- PdNi₂B (space group No. 63), +1% isotropic strain within the (001) plane: AM05 mean density of states in a window of roughly ±0.2 eV centred on E_F 0.654 states/eV per atom